1. dissociation of adsorbed BHI2 into adsorbed BHI and I on Mo(321): RPBE//rev-vdW-DF2 (remark: no saddle, as the path falls straight to the products; further bonds break past the saddle) energy of the proposed path's top above the adsorbed reactant 0.10 eV, energy of the proposed path's top relative to the gas-phase reactant -0.43 eV